indium(III) nitride (InN) (#186), hexagonal wurtzite, shear plane (0001), shear direction [2-1-10], cell otherwise free to deform by r²SCAN → true shear stress (at 1.4% shear strain) 0.71 GPa, true shear stress (at 3.5% shear strain) 1.77 GPa, true shear stress (at 7% shear strain) 3.47 GPa, true shear stress (at 10.5% shear strain) 5.04 GPa, true shear stress (at 14% shear strain) 6.43 GPa, true shear stress (at 17.5% shear strain) 7.58 GPa
indium(III) phosphide (InP) (#216), ordered substitutional alloy with As occupying 1/8 of the P sites, cell formula In8P7As, SG F-43m, charge 0, shear plane (111), shear direction [11-2], other σij = 0 by RPBE → true shear stress (at 1.4% shear strain) 0.33 GPa, true shear stress (at 3.5% shear strain) 0.79 GPa, true shear stress (at 7% shear strain) 1.49 GPa, true shear stress (at 10.5% shear strain) 2.09 GPa, true shear stress (at 14% shear strain) 2.61 GPa, true shear stress (at 17.5% shear strain) 3.04 GPa
TiN (Fm-3m), in shear on (111) along [11-2], other stresses relaxed by PBEsol (remark: past the first instability in r2SCAN) → true shear stress (at 38.5% shear strain) 52.3 GPa, true shear stress (at 42% shear strain) 53.2 GPa, true shear stress (at 45.5% shear strain) 53.4 GPa, true shear stress (at 49% shear strain) 52.9 GPa, true shear stress (at 52.5% shear strain) 51.7 GPa
iron monoaluminide (FeAl) (#221), pure shear stress on the (112) plane in the [-1-11] direction by PBEsol → true shear stress (at 1.4% shear strain) 1.21 GPa, true shear stress (at 3.5% shear strain) 2.96 GPa, true shear stress (at 7% shear strain) 5.64 GPa
CoSn (#191), CoSn prototype, fully relaxed shear in the (0001)[-12-10] slip system by r²SCAN (remark: run without spin, though a magnetic state lies lower at the highest stress) → true shear stress (at 21% shear strain) 12.1 GPa, true shear stress (at 24.5% shear strain) 12.5 GPa, true shear stress (at 28% shear strain) 12.6 GPa, true shear stress (at 31.5% shear strain) 12.4 GPa, true shear stress (at 35% shear strain) 12.1 GPa
molybdenum hemicarbide (Mo2C) (#60), ζ-Fe2N type, a < c < b, shear system (010)[001] with the other five stress components relaxed by RPBE (remark: past the first instability in r2SCAN) → true shear stress (at 21% shear strain) 19.1 GPa, true shear stress (at 22.8% shear strain) 19.0 GPa
hafnium disulphide (HfS2) (#164), 1T polytype, shearing of (0001) planes in the [1-100] direction, other stresses allowed to relax by r2SCAN+rVV10 (remark: the indices depend on the axes' setting, which may be turned 180° about c from the usual one) → true shear stress (at 1.4% shear strain) 0.13 GPa, true shear stress (at 3.5% shear strain) 0.30 GPa, true shear stress (at 5.2% shear strain) 0.39 GPa, true shear stress (at 6.1% shear strain) 0.41 GPa, true shear stress (at 7% shear strain) 0.44 GPa, true shear stress (at 8.7% shear strain) 0.45 GPa
ruthenium monosilicide (RuSi) (#221), pure shear stress on the (110) plane in the [1-10] direction by RPBE → true shear stress (at 1.4% shear strain) 2.46 GPa, true shear stress (at 3.5% shear strain) 6.13 GPa, true shear stress (at 7% shear strain) 12.1 GPa, true shear stress (at 10.5% shear strain) 16.7 GPa
trisilicon tetranitride (Si3N4) (#159), α-Si3N4-type, shear system (0001)[-12-10], remaining stresses relaxed to zero by PBEsol (remark: the indices depend on the axes' setting, which may be turned 180° about c from the usual one) → true shear stress (at 1.4% shear strain) 1.70 GPa, true shear stress (at 3.5% shear strain) 4.23 GPa, true shear stress (at 7% shear strain) 8.41 GPa, true shear stress (at 10.5% shear strain) 12.5 GPa, true shear stress (at 14% shear strain) 16.5 GPa, true shear stress (at 17.5% shear strain) 20.2 GPa
cobalt monoaluminide (CoAl) (#221), pure shear stress on the (112) plane in the [-1-11] direction by RPBE → true shear stress (at 21% shear strain) 9.59 GPa, true shear stress (at 24.5% shear strain) 10.0 GPa, true shear stress (at 28% shear strain) 10.5 GPa, true shear stress (at 31.5% shear strain) 11.0 GPa, true shear stress (at 35% shear strain) 11.1 GPa, true shear stress (at 38.5% shear strain) 11.1 GPa
elemental silver (Ag) (#225), pure shear stress on the (110) plane in the [001] direction by RPBE → true shear stress (at 1.4% shear strain) 0.47 GPa, true shear stress (at 3.5% shear strain) 1.18 GPa, true shear stress (at 7% shear strain) 2.38 GPa, true shear stress (at 10.5% shear strain) 3.47 GPa, true shear stress (at 14% shear strain) 4.36 GPa
potassium tantalum oxide (KTaO3) (#221), cubic perovskite, (110)[1-10] shear, remaining stress components relaxed by PBEsol (remark: past the first instability in r2SCAN) → true shear stress (at 21% shear strain) 29.0 GPa, true shear stress (at 24.5% shear strain) 30.5 GPa, true shear stress (at 28% shear strain) 31.2 GPa, true shear stress (at 31.5% shear strain) 31.0 GPa, true shear stress (at 35% shear strain) 30.4 GPa
cuprous iodide (CuI) (#216), pure shear stress on the (111) plane in the [11-2] direction by PBEsol → true shear stress (at 1.4% shear strain) 0.17 GPa, true shear stress (at 3.5% shear strain) 0.41 GPa, true shear stress (at 7% shear strain) 0.77 GPa, true shear stress (at 10.5% shear strain) 1.09 GPa, true shear stress (at 14% shear strain) 1.37 GPa, true shear stress (at 17.5% shear strain) 1.61 GPa